DFT results

16-formula-unit rutile TiO2 cell containing 1 Mg in place of Ti and 1 more in interstitial positions, lowest arrangement found, stress-free, space group Cm by r2SCAN+rVV10 (remark: not checked against measurements; the rutile cell can't hold a distortion that may lower it) → oxygen character of the valence-band-edge states 0.98, Ti contribution to the conduction band minimum 0.94, O contribution to the conduction band minimum 0.06
gas-phase dissociative ionization e⁻ + Si(NH2)(OMe)2 → Si(OMe)2 + NH2⁺ + 2 e⁻ by r2SCAN-D4//ωB97X-D3(BJ) (remark: not checked against measurements) → thermochemical onset at 0 K 13.66 eV
gas-phase dissociative electron attachment e⁻ + AlMe2(hfac) → AlMe2⁻ + hfac, hfac: hexafluoroacetylacetonato by B2GP-PLYP-D3(BJ)//ωB97X-D3(BJ) (remark: not checked against measurements) → thermochemical onset at 0 K 5.35 eV
alpha-quartz SiO2 [P3221], As on Si's site next to N on O's site, charge 0 by DFT (r2SCAN) (remark: such values missed their lab check) → O 1s binding energy shift relative to defect-free bulk in the initial-state approximation (single atom 3.2 Å from the defect centre) 0.09 eV, O 1s binding energy shift relative to defect-free bulk in the initial-state approximation (single atom 3.3 Å from the defect centre) -0.27 eV, O 1s binding energy shift relative to defect-free bulk in the initial-state approximation (single atom 3.4 Å from the defect centre) -0.30 eV, Si 2p binding energy shift relative to defect-free bulk in the initial-state approximation (single atom 3.5 Å from the defect centre) 0.23 eV, Si 2p binding energy shift relative to defect-free bulk in the initial-state approximation (single atom 3.6 Å from the defect centre) 0.26 eV, O 1s binding energy shift relative to defect-free bulk in the initial-state approximation (single atom 3.7 Å from the defect centre) -0.11 eV
gaseous SbH2Ph⁻, doublet, anion of: dihydrido(phenyl)antimony by ωB97X-D3(BJ) (remark: the ion is at best metastable) → shortest centre–ligand Sb–H bond distance 1.730 Å, longest Sb(center)–H(ligand) distance 1.837 Å, central atom–ligand distance d(Sb–C) 2.289 Å, smallest angle between Sb–C and Sb–H bonds at the same Sb atom 83 deg, maximum bond angle θ(C-Sb-H) 133 deg, H–Sb–H angle 84 deg
amorphous Al2O3 with 7.2×10¹⁴ OH/cm², bis(ethylbenzene)molybdenum adsorbed on a full inhibitor layer of acetylacetone (enol) (bound by Hacac + OH* → C5H7O2* + H2O; 3.6 per nm²), 1.11 nm² cell by transition-state theory on rev-vdW-DF2//r2SCAN+rVV10 (remark: not checked against measurements; crowded by its periodic images; one patch of a glass that a learned potential made; the slab has a lower form; with estimated vibrations) → Arrhenius activation energy for molecular desorption (250 °C) 0.66 eV, log10 of the molecular desorption rate constant in s⁻¹ at 150 °C 10.6, log10 of the molecular desorption rate constant in s⁻¹ at 250 °C 12.1
gas-phase ion-pair formation e⁻ + ZrMeF3 → ZrMeF2⁺ + F⁻ + e⁻ by PBE0-D3(BJ)//ωB97X-D3(BJ) (remark: not checked against measurements) → thermochemical onset at 0 K 10.74 eV
gas-phase ion-pair formation e⁻ + InMe3(C2H4) → InMe3⁻ + C2H4⁺ + e⁻ by ωB97M-V//ωB97X-D3(BJ) (remark: not checked against measurements) → thermochemical onset at 0 K 10.30 eV
diamond-cubic Ge [Fd-3m], H on Ge's site by hybrid DFT (HSE06) (remark: a charge may not be stable; this method missed its lab check) → lower limit of the stable charge states -3 e
formation of MoO(CH3O)(OH)Cl2 from MoO2Cl2 and CH3OH via gas-phase addition by ωB97M-V//ωB97X-D3(BJ) (remark: not checked against measurements) → reaction enthalpy ΔH_r (298 K) -25.7 kJ/mol, ΔG_rxn (100 °C, 1 bar) 35.6 kJ/mol, ΔG_rxn (200 °C, 1 bar) 52.4 kJ/mol, ΔG_rxn (300 °C, 1 bar) 68.9 kJ/mol, ΔG_rxn (400 °C, 1 bar) 85.3 kJ/mol
RuAl [Pm-3m], free-standing 0.57 nm diameter [111] nanowire, 10 atoms per repeat, as Al5Ru5 by RPBE on rescaled r2SCAN geometries → largest local magnetic moment on any atom 0.77 Bohr magnetons, min. on-site moment μ_min (negative if antiparallel to μ_max) -0.02 Bohr magnetons, Σμ_i over all atoms in the 10-atom cell 1.62 Bohr magnetons
4H-SiC(0001), with one OH on each top Si atom, band of the symmetric C-H stretch of CH3 bonded to Si (3 modes per cell) at the reacting site after the step O-H* + SiMe3(NMe2) → O-SiMe3* + HNMe2, 1.0 nm² cell by r2SCAN+rVV10 (remark: an idealized termination; the product may have lower forms) → harmonic wavenumber of the lowest mode in the band 3011 cm-1, highest harmonic normal-mode frequency within the band 3020 cm-1
AlN [#186], (11-20) cleavage, wurtzite structure, cut between atomic planes 1.55 Å apart, with Al and N outermost on both sides by DFT (r2SCAN) → traction at a rigid opening displacement of 0.15 Å 27.3 GPa, traction at a rigid opening displacement of 0.3 Å 40.8 GPa, traction at a rigid opening displacement of 0.45 Å 45.6 GPa, traction at a rigid opening displacement of 0.51 Å 45.9 GPa, traction at a rigid opening displacement of 0.6 Å 45.2 GPa, traction at a rigid opening displacement of 0.8 Å 40.3 GPa
polar orthorhombic (Pca21) Hf0.5Zr0.5O2 with Zn on 3.12% of the cation sites and compensating vacancies on 1.56% of the O sites, stress-free, one quasi-random Zr16Hf15ZnO63 cell, uniform polarization reversal with the polar and spacer layers swapping roles by HSE06 on r2SCAN+rVV10 geometries (remark: another path to the same state is lower) → calculated E_g (at the transition state) 5.25 eV
the aqueous oxidation of the Ge-Ge bond of GeF3-GeH3 (a cluster model of germanium) by peracetic acid, 3 further explicit waters, etchant at 1 mol/L, multistep oxidation by LC-ωPBE-D3(BJ)/SMD//B3LYP-D4 (remark: this method missed its lab check) → G_rel of the reactant complex (RC) at 25 °C, with the infinitely separated reactants set to zero 30.0 kJ/mol, Gibbs free energy of TS1 (Ge–O formation, Ge–Ge cleavage and H transfer) relative to the separated reactants at 25 °C 34.5 kJ/mol, Gibbs energy of the first intermediate relative to the separated reactants (with the bond broken and nothing in its place, 25 °C) 34.4 kJ/mol, G(INT2) − G(separated reactants) at 25 °C (bond cleaved, no new bond in its place) 35.5 kJ/mol, Gibbs energy of the third intermediate relative to the separated reactants (with the bond broken and nothing in its place, 25 °C) 31.2 kJ/mol, Gibbs energy of the fourth transition state relative to the separated reactants (Ge-O forms, Ge-O breaks, O-O breaks and H transfer, 25 °C) 113.9 kJ/mol
CH3CH2CH2CH3/Rh(211) by optB88-vdW//rev-vdW-DF2 (remark: the same calculation in rev-vdW-DF2 missed its lab check on binding energies) → Gibbs adsorption energy within the harmonic approximation at 200 °C and 10 Pa 0.32 eV, Gibbs adsorption energy within the harmonic approximation at 300 °C and 10 Pa 0.54 eV, Gibbs adsorption energy within the harmonic approximation at 400 °C and 10 Pa 0.77 eV
cubic BAs, interstitial Cr atom (Cr_i), neutral, 1e20 defects/cm³, 300 K, relaxation-time approximation by HSE06 (partly with r2SCAN force constants) + T-matrix and Boltzmann transport (remark: the same calculation in r2SCAN missed its lab check; from a small supercell, whose images affect the defect strongly) → upper cutoff frequency for 50% of the cumulative phonon thermal conductivity 1.8 THz, cutoff phonon mean free path for 50% accumulation of κ_lat 1200 nm
a shorted capacitor of polar (Pca21) HfO2 (001) between Mo(110) electrodes, 4 cation planes thick, bcc Mo strained to fit the film, abrupt single-domain model, polarization counted from cubic fluorite, at the interface that the polarization points away from by r2SCAN+rVV10 (remark: not checked against measurements) → interfacial O–Mo contact density (O in the film, Mo in the electrode) 19.1 per nm², minimum O(film)–Mo(electrode) interatomic distance d_min 2.05 Å, mean interfacial bond length between film O and electrode Mo 2.19 Å, interfacial Hf–Mo contact density (Hf in the film, Mo in the electrode) 28.0 per nm², minimum Hf(film)–Mo(electrode) interatomic distance d_min 2.94 Å, mean interfacial bond length between film Hf and electrode Mo 3.44 Å
isolated system of one neutral selenium atom and one neutral xenon atom, lowest electronic state found, relative to the separate atoms by scalar-relativistic Hartree-Fock (remark: not checked against measurements) → interatomic potential at 1.3 Å 74.82 eV, interatomic potential at 1.4 Å 51.90 eV, interatomic potential at 1.5 Å 35.86 eV, interatomic potential at 1.6 Å 24.71 eV, interatomic potential at 1.8 Å 11.78 eV, interatomic potential at 2 Å 5.877 eV
amorphous Ta2O5 with 4.7 OH per nm², reaction C3H9OSi* + H2O → C3H10OSi + OH* at a full inhibitor layer of (dimethylamino)trimethylsilane (bound by SiMe3(NMe2) + H* → SiC3H9* + C2H7N; 3.9 per nm²), 1.27 nm² cell by HSE06-D3(BJ)//r2SCAN+rVV10 (remark: r2SCAN+rVV10 missed its lab check on layers' densities and losses; one patch of a glass that a learned potential made; the slab has a lower form) → activation barrier relative to the adsorbed state 0.94 eV, transition-state energy relative to the separated reactants 0.27 eV, reaction energy to the adsorbed products, relative to the separated reactants -0.27 eV, ΔE, separated reactants → separated products 0.76 eV, energy cost of desorbing the volatile by-product 1.03 eV
loss of one H atom from adsorbed CH2CCH2 to the Ir(111) surface, leaving CH2CCH* and H* by harmonic transition-state theory on rev-vdW-DF2 (remark: this method missed its lab check on barriers) → base-10 logarithm of the forward reaction rate constant in s⁻¹ at 200 °C 9.6, base-10 logarithm of the forward reaction rate constant in s⁻¹ at 300 °C 10.2, base-10 logarithm of the forward reaction rate constant in s⁻¹ at 400 °C 10.6, base-10 logarithm of the per-site reverse rate constant in s⁻¹ at 300 °C and unit coverages 7.8, log10 of the reactive sticking coefficient at 300 °C 0.0
CoSi2, (553) surface, fluorite structure, unreconstructed, terrace ending in a whole Si-Co-Si layer, vicinal to (111), lowest-energy edge termination in PBEsol at midway chemical potentials, whose least coordinated atom is Co with 6 neighbours, stoichiometric by DFT (PBEsol) (remark: not checked against measurements) → workfunction 5.04 eV
4-cation-layer unsupported (001) slab of anatase TiO2 (space group I41/amd), bare by HSE06 on r2SCAN+rVV10 geometries (remark: not checked against measurements; the k-mesh can miss a band edge) → IP (average of both sides) 7.49 eV, electron affinity χ (two-surface average) 3.97 eV, calculated E_g (counting any surface states) 3.52 eV
the reaction Mo(PF3)4* → Mo(PF3)3* + PF3* on Mo(110) by rev-vdW-DF2 (remark: this method missed its lab check; an earlier saddle may be higher) → activation energy from the adsorbed reactant 0.36 eV
Al on Ta's site in amorphous Ta50N32O18, mean over sites by RPBE on r2SCAN geometries (remark: not checked against measurements; a learned potential made the glass; some hops don't start from their lowest state; sites were chosen for an easy hop of the host's atom) → E_b(solute–V_Ta), neighbouring pair, positive for attraction 0.34 eV
aqueous cleavage of the Si-O bond of Si(CH3)3-OSiH3 (a cluster model of a low-k organosilicate) by water (helped by NH4⁺), 3 further explicit waters, etchant at 1 mol/L, direct path with no adduct by ωB97M-V/C-PCM//B3LYP-D4 (remark: this method missed its lab check) → G_rel of the reactant complex (RC) at 25 °C, with the infinitely separated reactants set to zero 38.7 kJ/mol, Gibbs energy of the transition state relative to the separated reactants (Si-O forms, Si-O breaks and H transfer, 25 °C) 124.9 kJ/mol, ΔG of the product complex vs. separated reactants (25 °C) 43.1 kJ/mol
aqueous cleavage of the Si-As bond of SiH2(OH)-AsH2 (a cluster model of arsenic-doped silicon) by HF2⁻, 3 further explicit waters, etchant at 1 mol/L, associative path by r2SCAN-D4/SMD//B3LYP-D4 (remark: this method missed its lab check; the change with temperature is unreliable) → log10 k (Eyring, per bond, k in s⁻¹, 80 °C, 1 M etchant) 5.2
CCHCHCHC* → CHCHCHC* + C* on Ru(0001) by harmonic transition-state theory on RPBE//rev-vdW-DF2 → base-10 logarithm of the forward reaction rate constant in s⁻¹ at 200 °C -4.1, base-10 logarithm of the forward reaction rate constant in s⁻¹ at 300 °C -1.1, base-10 logarithm of the forward reaction rate constant in s⁻¹ at 400 °C 1.1, base-10 logarithm of the per-site reverse rate constant in s⁻¹ at 300 °C and unit coverages 1.7
amorphous In-Zn oxide (In:Zn = 2:1), Zn atom (bonded to 5 O; 3.29 Å from the defect) at an O vacancy holding one H (charge +1; as H on metal; the missing O was bonded to 2 In and 2 Zn; nearest metals In at 2.1 Å, Zn at 2.2 Å, Zn at 2.6 Å, In at 2.6 Å and Zn at 3.3 Å) by HSE06 on r2SCAN geometries (remark: such values missed their lab check; a learned potential made the glass) → C_Q (e²qQ/h) of ⁶⁷Zn 19.0 MHz
amorphous HfO2 with 6.7×10¹⁴ OH/cm², reaction OH* + BuCCH → C6H9* + H2O (BuCCH = 1-hexyne), 1.19 nm² cell, gas at 10 Pa by transition-state theory on r2SCAN+rVV10 (remark: this method missed its lab check on sticking probabilities; one patch of a glass that a learned potential made) → Arrhenius E_a of the reaction from the adsorbed state at 250 °C 0.92 eV, log10 of the prefactor of the reaction from the adsorbed state in s⁻¹ at 250 °C 12.3, log10 of the rate constant from the adsorbed state in s⁻¹ at 250 °C 3.4, log10 of the rate constant of the reverse reaction in s⁻¹ at 250 °C 10.7, log10 of the reaction probability per surface collision at 250 °C -7.3
reaction Ni(EtCp)* → Ni* + (EtCp)* on Ni(111) by RPBE//rev-vdW-DF2 (remark: this method puts whole depositions too far uphill) → reaction energy relative to isolated adsorbed species, without coadsorbate interactions 0.85 eV
interstitial H near SiO2-covered polar faces of GaN, 2.2 Å into the GaN from interface 2, the N face, (000-1), of GaN against SiO2, bonded to 1 N at charge +1, bonded to 3 Ga at charge -1 by hybrid DFT (HSE06) (remark: one site in one model; a metastable level; this method missed its lab check) → energy of the 0/-1 transition level relative to the valence-band edge of GaN 1.69 eV, E_CBM(GaN) − ε(0/-1) 1.52 eV, (0/-1) charge transition level above the a-SiO2 VBM 2.75 eV, E_CBM(a-SiO2) − ε(0/-1) 4.72 eV